Computed values

r2SCAN meta-GGA gives a P$_{\mathrm{N}}$-B$_{\mathrm{Ga}}$ pair in gallium nitride (GaN) (charge 0, Cs symmetry, atom: the defect's B, with 3 N and 1 P as neighbours) an Einstein frequency along the stiffest axis (all other atoms fixed) of 754 cm⁻¹, an Einstein wavenumber along the intermediate principal axis (all other atoms fixed) of 615 cm⁻¹ and a ν̃_E (softest axis, all other atoms fixed) of 600 cm⁻¹.
TASK predicts that a Si vacancy near the interface of HfO$_2$/SiO$_2$ on (110)-oriented Si (6.5 Å into the Si from interface 4, the lower (110) face of Si against SiO2, at a site bonded to 4 Si) (remark: one site in one model; shallow levels aren't counted; a nearby site is lower; a lower state of another sort isn't counted) has a stable charge state q for E$_F$ = E$_V$ (Si) of 0.00 e and a stable defect charge at the n-type limit of the Si gap (E$_F$ = E$_{CBM}$) of -2 e.
PBE0-D3(BJ)//ωB97X-D3(BJ) gives the pre-reaction complex for the gas-phase abstraction reaction Nb(CH$_3$O)$_5$ + Cl → Nb(CH$_3$O)$_4$(HCHO) + HCl (doublet spin state) (remark: not checked against measurements) a H$_{rel}$ (298 K, separated reactants as zero) of -93.8 kJ mol⁻¹.
HSE06 hybrid DFT predicts that the point defect Ag$_{\mathrm{Zr}}$ in baddeleyite (zirconium dioxide) (charge +2, spin 1/2, about C1 symmetry, nucleus: O with 3 Zr at 2.17 to 2.24 Å, with the most spin) (remark: a lower, rearranged state exists) has a principal component of A(¹⁷O) with the smallest absolute value of 73.0 MHz, a principal component of A(¹⁷O) with the second-largest magnitude of 73.7 MHz, a ¹⁷O principal hyperfine coupling constant (largest in magnitude) of -292 MHz and a core spin-polarisation contribution to A$_{iso}$(¹⁷O) of 105 MHz.
ωB97M-V/SMD//B3LYP-D4 with no outer waters gives aqueous [Co(CH2N5)(OH)(H2O)4]⁺ (octahedral, singlet, ligand bound by 1 ring N; ligand, in any protonation state: 5-aminotetrazolate) (remark: a structure keeps a stray imaginary mode) a highest occupied MO energy of -8.962 eV, a lowest unoccupied molecular orbital (LUMO) energy (state may be diffuse) of -0.322 eV, a continuum solvation free energy ΔG$_{solv}$ of -360.7 kJ mol⁻¹ and a dipole moment (origin at the center of mass) of 11.72 D.
harmonic transition-state theory on r2SCAN+rVV10//rev-vdW-DF2 predicts that the Rh(211) surface reaction RhO(hfac)* → Rh(hfac)* + O* (hfac: hexafluoroacetylacetonate) (remark: the same calculation in rev-vdW-DF2 missed its lab check on barriers; the slab's lower magnetic state isn't used) has a log₁₀ of the forward rate constant k$_f$ (s⁻¹) at 200 °C of 7.2, a log₁₀ of the forward rate constant k$_f$ (s⁻¹) at 300 °C of 8.4, a log₁₀ of the forward rate constant k$_f$ (s⁻¹) at 400 °C of 9.2 and a log10 of the reverse reaction rate per site in s⁻¹ at unit coverages and 300 °C of 9.0.
r2SCAN on HSE06 geometries predicts that B on Al's site next to Be on Al's site in wurtzite AlN (P63mc) (charge 0, spin 1/2, about C1 symmetry, nucleus: Be with 3 N at 1.70 to 1.71 Å, part of the defect, 2.74 Å from the atom with the most spin) has an isotropic part of the beryllium-9 hyperfine coupling tensor of 1.44 MHz, a ⁹Be anisotropic hyperfine parameter b (A∥ = a + 2b) of -0.48 MHz, a beryllium-9 nuclear quadrupole coupling constant (NQCC) of 2.05 MHz and an atomic spin population (Voronoi partitioning) of 0.005 electrons.
r2SCAN meta-GGA gives a Si$_{\mathrm{Ge}}$-P$_{\mathrm{Ge}}$ pair in germanium (Ge) (at the measured lattice, charge +1, C3v symmetry, local vibrational mode: the 3rd highest of 3, 2-fold degenerate) a fraction of the mode's kinetic energy localized on the defect's P atom of 0.69, a fraction of the mode's kinetic energy localized on the defect's Si atom of 0.06, a fraction of the mode's kinetic energy on a Ge atom 2.43 Å from the defect's P atom (largest fraction among 3 such atoms) of 0.06, a fraction of the mode's kinetic energy on a Ge atom 2.43 Å from the defect's P atom (2nd largest fraction among 3 such atoms) of 0.06 and a squared amplitude of the normalised mass-weighted eigenvector on a Ge atom 2.43 Å from the defect P, 3rd largest of 3 such values of 0.06.